ordered Ga0.5Al0.5P0.5Sb0.5 in #160 / SevenNet-l3i5 (machine-learned potential) / minimum optical phonon frequency ω_min at the Γ point (imaginary modes negative) 71.80 cm⁻¹